Computed values

Compound & Symmetry & System & Theory & Remark & Result \\
\hline
Al$_{3}$Ga$_{5}$O$_{14}$Pd & No. 146 & - & DFT-r2SCAN & - & magnetic moment 0.00 μB per atom \\
Ga$_{3}$Mn$_{2}$ & No. 83 & - & DFT-r2SCAN & - & max. atomic moment 3.42 μ_B; saturation magnetization 0.00 T; spin polarization ratio at the Fermi energy (absolute value) 0.00 %; energy of the lowest non-ferromagnetic order relative to the ferromagnetic state -84 meV per magnetic atom \\
BHf$_{2}$Pb$_{2}$ & No. 166 & non-spin-polarized & DFT-r2SCAN & - & density ρ 12.03 g cm⁻³; energy of cohesion 5.28 eV atom⁻¹; electronic density of states at the Fermi level N(E$_{F}$) 0.292 per eV per atom \\
ZrTiBi & I4/mmm & - & r2SCAN+rVV10 & - & E$_{f}$ -0.39 eV atom⁻¹ \\
SeTe$_{3}$Zn$_{4}$ & No. 215 & - & DFT-HSE06 & - & p-type Fermi surface complexity factor calculated with the HSE06 hybrid functional 2.0; hole mass m$_{h}$ along the lowest-mass direction with the HSE06 hybrid functional 0.49 mₑ; HSE06 hole effective mass along the heaviest direction 0.49 mₑ; smallest HSE06-calculated vertical energy distance from the hole band to the next band near the VB edge 0.00 eV; assured p-type complexity factor at the HSE06 level 2.0; assured HSE06 hole DOS effective mass 0.77 mₑ \\
Zr4O6(OH)4·H2O & C2/c & - & DFT-r2SCAN & - & clamped-ion permittivity ε$_{∞}$ computed with the r2SCAN functional 3.94 \\
Ge$_{3}$O$_{16}$SiZn$_{8}$ & No. 81 & - & evGW0 & - & computed E$_{gap}$ 5.24 eV \\
CdLi$_{2}$SiTe$_{4}$ & No. 82 & - & HSE06+D3 & - & computed minimum direct band gap 2.63 eV; computed E$_{g}$^SOC 2.17 eV; density ρ 4.80 g cm⁻³; E$_{hull}$ (compound itself excluded from the hull) 22 meV/atom \\
Ba$_{4}$InO$_{12}$Ta$_{2}$Tl & No. 83 & - & DFT-r2SCAN & - & magnetic moment 0.00 μB per atom \\
HgZn3O4 & Pmn21 & - & derived from HSE06, and from the study of doping limits (r2SCAN, against HSE06's band edges) & - & separation of the n-type and p-type Fermi-level pinning energies 2.29 eV \\
LiMgO$_{4}$Sb & No. 82 & - & r2SCAN0 & - & computed minimum direct band gap 5.87 eV; density ρ 4.71 g cm⁻³; E$_{hull}$ (compound itself excluded from the hull) 28 meV/atom \\
Ag$_{2}$GaInTe$_{4}$ & No. 82 & - & HSE06+D3 & - & E$_{f}$ -0.30 eV atom⁻¹ \\
NbRuSi$_{2}$ & No. 58 & - & DFT-r2SCAN & - & volume per atom 14.3 Å³ per atom \\
AlBiBr$_{2}$I$_{4}$ & No. 2 & - & r2SCAN+rVV10 & - & volume per atom 40.2 Å³ per atom \\
La$_{5}$Nb$_{2}$O$_{12}$ & No. 12 & - & DFT-r2SCAN & - & incompressibility 141 GPa \\
(110)-oriented Mg$_{5}$Pd$_{4}$Sb$_{4}$ surface & No. 215 & - & DFT-r2SCAN & on the Mg3Pd2Sb2 side of (110), nearest to Pd & DFT-r2SCAN reaction barrier for H$_{2}$ dissociation starting from the free molecule and clean surface 0.18 eV; r2SCAN H$_{2}$* dissociation barrier 0.31 eV; r2SCAN saddle-point energy for H$_{2}$ dissociation 0.18 eV; final-state energy for H$_{2}$ dissociation onto adjacent sites (r2SCAN) -0.02 eV \\